First-principles data

TASK on r2SCAN geometries run on bismuth-doped 4H-SiC (P6_3mc) with [Bi_C] = 3.8×10²⁰ cm⁻³ (0.781% of that sublattice), periodic neutral impurity centers of 3m symmetry, hexagonal site with a first shell of 4 Si, pristine r2SCAN lattice vectors, non-SOC calculation (remark: not checked against measurements; another form is close in energy, and other methods may prefer it; its carriers are neither clearly free nor bound) finished: total spin moment per impurity = 0.63 Bohr magnetons, spin magnetic moment at the Bi site = 0.01 Bohr magnetons, magnetization on the sites adjacent to Bi = 0.06 Bohr magnetons
r2SCAN meta-GGA run on Si3Ge (space group P-4m2) in which Te replaces 0.521% of the Si atoms (1.9×10²⁰ cm⁻³), ordered (non-random) alloy, ordered array of neutral dopants, site adjacent to 2 Si and 2 Ge atoms, undoped-host r2SCAN cell, site point group C2v, SOC off (remark: not checked against measurements; another form is close in energy, and other methods may prefer it) finished: total spin moment per impurity = 0.14 Bohr magnetons, spin magnetic moment at the Te site = 0.00 Bohr magnetons, magnetization on the sites adjacent to Te = 0.03 Bohr magnetons
r2SCAN meta-GGA run on In2O3 (Ia-3) with Ce on 6.25% of the In sites (1.9×10²¹ cm⁻³), periodic array of neutral dopants, site beside 6 O, at the undoped r2SCAN lattice, site symmetry 2, no spin-orbit coupling (remark: not checked against measurements; another form is close in energy, and other methods may prefer it; dopant states pin the Fermi level, so the carrier count is an estimate) finished: total spin moment per impurity = 0.66 Bohr magnetons, spin magnetic moment at the Ce site = 0.61 Bohr magnetons, magnetization on the sites adjacent to Ce = -0.04 Bohr magnetons
TASK on r2SCAN geometries run on GaP (F-43m) with 6.25% of the P atoms replaced by O (1.5×10²¹ cm⁻³), neutral dopants in a periodic supercell, undoped r2SCAN lattice parameters, without SOC (remark: not checked against measurements) finished: total spin moment per impurity = 0.82 Bohr magnetons, spin magnetic moment at the O site = -0.01 Bohr magnetons, magnetization on the sites adjacent to O = 0.26 Bohr magnetons
LAK on r2SCAN geometries run on Be-substituted 3C-SiC (F-43m) at a doping level of 1.5×10²¹ atoms/cm³ (3.12% of C lattice positions), periodic doping, neutral charge state, lattice vectors held at pristine r2SCAN values, -42m symmetry at the dopant, SOC off (remark: not checked against measurements; another form is close in energy, and other methods may prefer it) finished: total spin moment per impurity = 2 Bohr magnetons, spin magnetic moment at the Be site = 0.43 Bohr magnetons, magnetization on the sites adjacent to Be = 0.40 Bohr magnetons
HSE06 on r2SCAN geometries run on AlN (P63mc) with Te on 2.78% of the N sites (1.3×10²¹ cm⁻³), periodic array of neutral dopants, at the undoped r2SCAN lattice, site symmetry m, no spin-orbit coupling (remark: not checked against measurements) finished: total spin moment per impurity = 1 Bohr magnetons, spin magnetic moment at the Te site = 0.00 Bohr magnetons, magnetization on the sites adjacent to Te = 0.14 Bohr magnetons
LAK on r2SCAN geometries run on MgZnO2 (Pmc21) with Ce on 12.5% of the Zn sites (2.6×10²¹ cm⁻³), ordered alloy, periodic array of neutral dopants, at the undoped r2SCAN lattice, no spin-orbit coupling (remark: not checked against measurements) finished: total spin moment per impurity = 1.15 Bohr magnetons, spin magnetic moment at the Ce site = 1.05 Bohr magnetons, magnetization on the sites adjacent to Ce = -0.04 Bohr magnetons
r2SCAN meta-GGA run on AlAs (F-43m) with 6.25% of the Al atoms replaced by Ge (1.4×10²¹ cm⁻³), neutral dopants in a periodic supercell, undoped r2SCAN lattice parameters, without SOC (remark: not checked against measurements; its carriers are neither clearly free nor bound) finished: total spin moment per impurity = 0.74 Bohr magnetons, spin magnetic moment at the Ge site = 0.12 Bohr magnetons, magnetization on the sites adjacent to Ge = 0.19 Bohr magnetons
r2SCAN meta-GGA run on GaAlAs2 (space group P-4m2) in which C replaces 6.25% of the Ga atoms (6.8×10²⁰ cm⁻³), long-range-ordered alloy, regularly spaced neutral dopants, constrained to the pristine r2SCAN cell, no SO coupling (remark: not checked against measurements) finished: total spin moment per impurity = 0.46 Bohr magnetons, spin magnetic moment at the C site = 0.07 Bohr magnetons, magnetization on the sites adjacent to C = 0.09 Bohr magnetons
r2SCAN meta-GGA run on cubic SrTiO3 (Pm-3m) with Mo on 6.25% of the Ti sites (1.0×10²¹ cm⁻³), periodic array of neutral dopants, at the undoped r2SCAN lattice, site symmetry m-3m, no spin-orbit coupling (remark: not checked against measurements; another form is close in energy, and other methods may prefer it; its carriers are neither clearly free nor bound) finished: total spin moment per impurity = 2 Bohr magnetons, spin magnetic moment at the Mo site = 1.14 Bohr magnetons, magnetization on the sites adjacent to Mo = 0.01 Bohr magnetons